LaPt2ZnSi in P4/nmm
functional: PET-MAD-S 1.6 (machine-learned potential)
lowest zone-center optical phonon frequency (negative if imaginary): 55.15 cm^-1

AlPt2ScCa in No. 119
functional: DFT-PBEsol
lowest zone-center optical phonon frequency (negative if imaginary): 91.29 cm^-1

Al5Ir4Ta in No. 123
functional: PET-OMat-S (machine-learned potential)
lowest zone-center optical phonon frequency (negative if imaginary): 59.01 cm^-1

Pd3MnMg2 in No. 164
functional: DFT-PBEsol
remark: not the ground state
lowest zone-center optical phonon frequency (negative if imaginary): 63.15 cm^-1

NbMo2 in P-3m1
functional: DFT-PBEsol
lowest zone-center optical phonon frequency (negative if imaginary): 188.7 cm^-1

VRu3Ge2 in P4/mmm
functional: DFT-PBEsol
lowest zone-center optical phonon frequency (negative if imaginary): 108.1 cm^-1

AlNi2Mg in No. 123
functional: MACE-MPA-0 (machine-learned potential)
lowest zone-center optical phonon frequency (negative if imaginary): 142.8 cm^-1

IrMgGe in No. 129
functional: MACE-MPA-0 (machine-learned potential)
lowest zone-center optical phonon frequency (negative if imaginary): 98.94 cm^-1

CsRbTe3 in Cmc21
functional: PET-OMat-S (machine-learned potential)
lowest zone-center optical phonon frequency (negative if imaginary): 29.86 cm^-1

Ru5V4Zr in No. 123
functional: MACE-MPA-0 (machine-learned potential)
lowest zone-center optical phonon frequency (negative if imaginary): 49.80 cm^-1

ZnPdRhFe in No. 216
functional: MACE-MPA-0 (machine-learned potential)
lowest zone-center optical phonon frequency (negative if imaginary): 150.3 cm^-1

V2Nb2CN3 in No. 156
functional: DFT-PBEsol
lowest zone-center optical phonon frequency (negative if imaginary): 102.5 cm^-1

CoAg2Cu3 in P-3m1
functional: EAM (force field)
lowest zone-center optical phonon frequency (negative if imaginary): 42.81 cm^-1

Zn4Pt5Sc in No. 123
functional: PET-OMat-S (machine-learned potential)
lowest zone-center optical phonon frequency (negative if imaginary): 42.15 cm^-1

MnNaRb2H6 in No. 164
functional: MACE-MPA-0+D3(BJ) (machine-learned potential)
lowest zone-center optical phonon frequency (negative if imaginary): 67.18 cm^-1

Sn2CdPbS4 in No. 6
functional: rVV10
lowest zone-center optical phonon frequency (negative if imaginary): 30.61 cm^-1

Co2Pt3Ni in P-3m1
functional: EAM (force field)
lowest zone-center optical phonon frequency (negative if imaginary): 66.03 cm^-1

YInBi2 in P4/mmm
functional: DFT-PBEsol
lowest zone-center optical phonon frequency (negative if imaginary): 52.22 cm^-1

Ca3Pd2 in P4/mbm
functional: MACE-MPA-0 (machine-learned potential)
lowest zone-center optical phonon frequency (negative if imaginary): 62.15 cm^-1

ZnZr6Sb2 in No. 189
functional: MACE-MPA-0 (machine-learned potential)
lowest zone-center optical phonon frequency (negative if imaginary): 74.14 cm^-1

Zn2BeSSe2 in No. 44
functional: DFT-PBEsol
lowest zone-center optical phonon frequency (negative if imaginary): 70.86 cm^-1
mean electronic dielectric constant ε∞: 6.574
isotropically averaged refractive index n(λ → ∞): 2.564

PbLi2Na2Sb2 in No. 166
functional: DFT-PBEsol
lowest zone-center optical phonon frequency (negative if imaginary): 44.89 cm^-1

Pd2Pt2Ca2P3 in No. 119
functional: PET-MAD-S 1.6 (machine-learned potential)
lowest zone-center optical phonon frequency (negative if imaginary): 59.53 cm^-1

Fe2Co3Pd3 in P3m1
functional: DFT-PBEsol
lowest zone-center optical phonon frequency (negative if imaginary): -67.30 cm^-1

AgV2O6 in No. 2
functional: DFT-PBEsol
lowest zone-center optical phonon frequency (negative if imaginary): 92.82 cm^-1

AgTaZr in No. 129
functional: EAM (force field)
lowest zone-center optical phonon frequency (negative if imaginary): 72.49 cm^-1

MoYRa2O6 in No. 225
functional: PET-MAD-S 1.6 (machine-learned potential)
lowest zone-center optical phonon frequency (negative if imaginary): 94.22 cm^-1

In3AsSSe2 in No. 31
functional: SevenNet-l3i5 (machine-learned potential)
lowest zone-center optical phonon frequency (negative if imaginary): 18.34 cm^-1

PtBi2 in Pnnm
functional: DFT-PBEsol
lowest zone-center optical phonon frequency (negative if imaginary): 51.69 cm^-1

TlLuPo2 in No. 166
functional: optB88-vdW
lowest zone-center optical phonon frequency (negative if imaginary): 41.67 cm^-1

CoRh2Se6 in No. 12
functional: MACE-MPA-0 (machine-learned potential)
lowest zone-center optical phonon frequency (negative if imaginary): 67.40 cm^-1

GaSc5N6 in No. 12
functional: MACE-MPA-0 (machine-learned potential)
lowest zone-center optical phonon frequency (negative if imaginary): 108.2 cm^-1